Computed values

r2SCAN+rVV10 run on bare NiAl (110) substrate, C atom (bonded to 2 H, O and C) of intact adsorbed EtOH, coverage 1.08 per nm² finished: bond length C-H = 1.09 Å, bond length C-O = 1.46 Å, bond length C-C = 1.51 Å, height above the adsorbate-free surface's top heavy atom = 3.2 Å
r2SCAN on r2SCAN+rVV10 geometries run on HfSiO4 in the amorphous state, reaction Hf-O + H2O → Hf-OH + H-O of one molecule with one Hf-O bond, lowest found in a search over such bonds (remark: barely checked against measurements; a learned potential made the glass; probably about 0.2 eV too low, to judge by coupled cluster on molecules; the search is unsure in glasses with a metal; the molecule may have easier ways to react; the attacked bond doesn't fully break) finished: transition-state energy (relative to the free gas and the empty glass) = -0.57 eV
HSE06 on r2SCAN+rVV10 geometries run on layered hexagonal phase of AlN with an indium cation fraction of 25%, constrained to stay flat, stress-free, one quasi-random Al36In12N48 cell (remark: not checked against measurements) finished: highest filled level relative to the wurtzite phase's (aligned at the anions) = 0.92 eV, lowest empty level relative to the wurtzite phase's (aligned at the anions) = 0.24 eV
r2SCAN-D4//PBE0-D3(BJ) run on gas-phase reaction Zn(C2H5)(acac) → Zn(C2H5)(CH3) + CH3C(O)CHCO, acac: acetylacetonate (remark: the same calculation in ωB97M-V missed its lab check on main-group barriers; the saddle lies below the separated products; a bond opens before this saddle, over an unknown barrier) finished: activation enthalpy at 298 K (one step) = 222.4 kJ/mol
HISS run on H interstitial near the Al2SiO5/GaN(0001) interface, 5.1 Å into the GaN from interface 2, the N face, (000-1), of GaN against Al2SiO5, bonded to 1 Ga + 1 N at charge +1, bonded to 3 Ga at charge -1, Fermi level at the VBM of GaN, against H2 molecules (remark: one site in one model; not checked against measurements) finished: formation energy (charge +1) = -1.02 eV, formation energy (charge 0) = 3.13 eV, formation energy (charge -1) = 5.42 eV
r2SCAN+rVV10 run on aminated monoclinic HfO2(001), with 3.8 bridging NH2 and 3.8 bridging OH per nm², etch step *Hf + *OH + HF(g) + H2O(g) → *Hf-F + H2O(g) + H2O(g) (HF turning OH into H2O, with H2O as the proton's relay), 1.06 nm² cell (remark: the surface is metastable, as it has a lower form) finished: Bader charge of the reacting F atom at the transition state = -0.78 e
optB88-vdW//r2SCAN+rVV10 run on amorphous SiO2 with 4.1 OH per nm², reaction O-H* + Ru(cymene)(chd) → O-Ru(cymene)(chd·H)* (Ru(cymene)(chd) = (1,3-cyclohexadiene)(p-cymene)ruthenium) at a full inhibitor layer of bis(dimethylamino)dimethylsilane (bound by SiMe2(NMe2)2 + H* → SiC4H12N* + C2H7N; 2.1 per nm²), 1.45 nm² cell (remark: not checked against measurements; an unconfirmed saddle; one patch of a glass that a learned potential made; the slab has a lower form) finished: transition-state energy (relative to the separated reactants) = 0.56 eV, activation barrier (from the adsorbed state) = 1.73 eV, shift of the transition-state energy by the inhibitor (inhibited less uninhibited surface, each at its best site) = 1.54 eV
transition-state theory on rev-vdW-DF2//r2SCAN+rVV10 run on amorphous Ta2O5 surface with an OH density of 4.7 nm⁻², HfCl4 adsorbed on a full inhibitor layer of acetic acid (bound by AcOH + OH* → C2H3O2* + H2O; 3.9 per nm²), less one molecule per cell,, 1.27 nm² cell (remark: not checked against measurements; one patch of a glass that a learned potential made; the slab has a lower form; with estimated vibrations) finished: Arrhenius activation energy of molecular desorption (250 °C) = 1.71 eV, log10 of the rate constant of molecular desorption in s⁻¹ (150 °C) = -2.9, log10 of the rate constant of molecular desorption in s⁻¹ (250 °C) = 1.0, log10 of the rate constant of molecular desorption in s⁻¹ (350 °C) = 3.7
PBEsol on r2SCAN geometries run on single interstitial Ru atom in a-GeSe2, charge -1, Fermi level at mid-gap, mean over cells' lowest sites (remark: not checked against measurements; a learned potential made the glass; the guest binds to a flaw of the glass in some cells; an electronic state is unsure; this method may prefer other sites) finished: solution energy (against bulk Ru) = 0.16 eV, solution energy (against a free Ru atom) = -7.60 eV
HSE06 on r2SCAN geometries run on indium zinc oxide (amorphous, 1 In per 2 Zn), metal atom (of those within 4 Å) whose 1s level changes most at an O vacancy (charge +2) (remark: such values missed their lab check; a learned potential made the glass; some sites include a lasting rearrangement of the glass) finished: size of the quadrupole coupling C_Q of ⁶⁷Zn (mean over 4 sites where that is Zn) = 53.8 MHz, size of the quadrupole coupling C_Q of ⁶⁷Zn (lowest of 4 sites where that is Zn) = 48.7 MHz, size of the quadrupole coupling C_Q of ⁶⁷Zn (highest of 4 sites where that is Zn) = 56.2 MHz, scatter (1σ) of the size of the quadrupole coupling C_Q of ⁶⁷Zn (over 4 sites where that is Zn) = 3.5 MHz
HSE06 on r2SCAN geometries run on amorphous In-Ga-Zn oxide (In:Ga:Zn = 5:1:3), O atom (bonded to 2 In and 2 Zn; 3.31 Å from the defect) at an O vacancy holding two H (charge 0; as two H on metals; the missing O was bonded to 2 In and 1 Zn; nearest metals In at 2.1 Å, In at 2.1 Å, Zn at 2.2 Å, In at 3.2 Å and Zn at 3.2 Å) (remark: such values missed their lab check; a learned potential made the glass; the sign means little, as η is near 1) finished: quadrupole coupling C_Q of ¹⁷O = 2.34 MHz
r2SCAN meta-GGA run on amorphous InGaZnO4 generated with a cooling rate of 3 K/ps, O atom (bonded to 1 In, 1 Ga and 1 Zn; 2.97 Å from the defect) at an O vacancy (charge +2; the missing O was bonded to 2 In, 1 Ga and 1 Zn; nearest metals In at 2.3 Å, Zn at 2.4 Å, In at 2.4 Å, Ga at 2.7 Å and Zn at 3.2 Å) (remark: such values missed their lab check; a learned potential made the glass) finished: quadrupole coupling C_Q of ¹⁷O = 5.15 MHz, field-gradient asymmetry η = 0.74